First-principles data

Task: estimate the r2SCAN+rVV10 result for Bi3CsPb2Ti3 (P-3m1) (remark: the magnetic order is undecided).
Answer: maximum atomic magnetic moment μ_max 0.71 μB, μ_0M_s 0.10 T, abs(P(E_F)) 37 % and energy change from FM to the most stable non-FM ordering 1 meV per magnetic atom

Task: estimate the DFT (r2SCAN) result for La4O19Pd6 (I23).
Answer: maximum atomic magnetic moment μ_max 0.12 μB, μ_0M_s 0.06 T, abs(P(E_F)) 96 % and energy change from FM to the most stable non-FM ordering 13 meV per magnetic atom